Calculated properties

VInSe₂(112̄0) surface (P6̄m2, #187), thickness t = 8.2 Å by DFT (LDA) -> DOS within ~0.2 eV of EF 0.622 states/eV per atom